Computed values

We ran HSE06+D3 on GaB31N32 (Imm2) and found that its formation energy is -1.28 eV per atom.

When Pb2MgTeO6 (Fm-3m) is calculated with hybrid DFT (HSE06), the formation energy is -1.42 eV per atom.